Within r2SCAN-L, LaAgZn2 (Fm-3m) (remark: doubtful: it includes the strain energy of another functional's geometry) is found to have a ΔE_f of -0.26 eV per atom.
Within OFR2, Ca3NP (No. 194) is found to have a ΔE_f of -1.04 eV per atom.
Within AM05, AgAuSn (No. 166) (remark: doubtful: it includes the strain energy of another functional's geometry) is found to have a ΔE_f of -0.07 eV per atom.
Within PET-OMAD-S (machine-learned potential), ordered AgGa1.5Al1.5 (No. 155) is found to have a ΔE_f of 0.04 eV per atom.
ScSbTi4O11 (Cm) was studied in HSE06, where its ΔE_f equals -2.91 eV per atom.
Pb3STe3Zn (No. 160) was studied in PBEsol, where its ΔE_f equals -0.34 eV per atom.
IrKO6Rb2 (No. 225) was studied in PBEsol, where its ΔE_f equals -1.06 eV per atom.
MgFeGa (I4mm) was studied in HSE06 (remark: not the ground state; doubtful), where its ΔE_f equals 0.04 eV per atom.